Within rev-vdW-DF2, the reaction Hf(MeCp)2(NH)* → Hf(MeCp)2N* + H* on Hf/N-terminated HfN(100) is found to have a nitrogen-hydrogen distance in the activated complex (bond being broken) of 1.56 Å, a ν‡ (magnitude of the imaginary frequency, fixed slab) of 1428 cm⁻¹, a Bader charge on the adsorbate in the transition state (net) of -1.36 e and a zero-point vibrational energy correction to the forward reaction barrier of -0.15 eV. the surface reaction CHCNH* → CHCN* + H* over η2-CuAl(001) (Al/Cu termination, b < c < a setting) was studied in rev-vdW-DF2, where its nitrogen-hydrogen distance in the activated complex (bond being broken) equals 1.47 Å, its ν‡ (magnitude of the imaginary frequency, fixed slab) equals 1219 cm⁻¹, its Bader charge on the adsorbate in the transition state (net) equals -1.57 e and its zero-point vibrational energy correction to the forward reaction barrier equals -0.19 eV.